DFT results

When interstitial F at the Σ5 (310)[001] symmetric tilt grain boundary in CsCl-type RuAl (1.18 solute atoms per nm²) is calculated with r2SCAN meta-GGA, the shortest F-Al distance is 1.73 Å, the Bader charge of the F solute is -1.02 e and the expansion normal to the boundary, relative to the clean one is 0.16 Å. We ran r2SCAN meta-GGA on the bound F–vacancy pair, with the vacancy on the Os site, in AlOs (No. 221) (F in 2-fold Al coordination) and found that its shortest F-Al distance is 1.96 Å and its distance of F from the nearest ideal Os site (a vacated one) is 0.92 Å. When the bound F–vacancy pair, with the vacancy on the Al site, in AlNi₃ (No. 221) (F coordinated by 1 Al and 2 Ni, one Ni displaced from its lattice site onto the Al sublattice) is calculated with r2SCAN meta-GGA (remark: run without spin, though r2SCAN would give the crystal moments), the shortest F-Al distance is 1.85 Å, the shortest F-Ni distance is 2.12 Å and the distance of F from the nearest ideal Ni site (a vacated one) is 0.78 Å. When F migration by the interstitial mechanism in TiAl (P4/mmm) (at the highest saddle for diffusion in three dimensions, F next to 1 Al and 2 Ti) is calculated with r2SCAN meta-GGA (remark: run without spin, though r2SCAN would give the crystal moments), the shortest F-Al distance is 1.76 Å, the shortest F-Ti distance is 2.02 Å, the distance of F from the nearest ideal Al site is 1.37 Å and the length of F's hop is 1.58 Å.